Calculated properties

DyMn6Ge6 (P6/mmm) was studied in DFT (r2SCAN), where its incompressibility equals 134 GPa.
ScHfB₄ (P6/mmm, No. 191) was studied in DFT (r2SCAN), where its incompressibility equals 224 GPa.
CsMnO4 (Pnma) was studied in DFT (r2SCAN), where its incompressibility equals 16 GPa.
Y₃Ni₈Ag (R3m, No. 160) was studied in DFT (r2SCAN), where its incompressibility equals 135 GPa.
Mg16ZrAl12 (R3m) was studied in DFT (r2SCAN), where its incompressibility equals 58 GPa.
Within DFT (r2SCAN), La₃Zn₄Ga₄ (Immm, No. 71) is found to have an incompressibility of 72 GPa.
MgAl₂Se₄ (I4̄2m, No. 121) was studied in r2SCAN+rVV10, where its incompressibility equals 43 GPa.
Within DFT (r2SCAN), CrPd3Pt4 (I4/mmm) is found to have an incompressibility of 220 GPa.
Within DFT (r2SCAN), PbCeV2O8 (I-4m2) is found to have an incompressibility of 112 GPa.
TiNi₂Zn (Fm3̄m, No. 225) was studied in DFT (r2SCAN), where its incompressibility equals 179 GPa.
Sc₂TaCo₃ (Cmmm, No. 65) was studied in DFT (r2SCAN), where its incompressibility equals 136 GPa.
CuSbF₇ (Imma, No. 74) was studied in DFT (r2SCAN), where its incompressibility equals 18 GPa.